{"formula": "monoclinic LiVS2", "sg": "C2/m, #12", "xc": "an independent-particle absorption spectrum (r2SCAN+rVV10, shifted to HSE06's gap)", "theoretical maximum solar cell efficiency for a film 30 nm thick [%]": 14.3, "theoretical blueshift of the optical absorption onset from the electronic band gap [eV]": 0.19, "optical birefringence at 589 nm": 1.430, "real part of the complex refractive index at 589 nm": 3.88}
{"formula": "orthorhombic LuCuO3", "sg": "Pnma, #62", "xc": "an independent-particle absorption spectrum (r2SCAN+U+rVV10)", "theoretical maximum solar cell efficiency for a film 30 nm thick [%]": 25.9}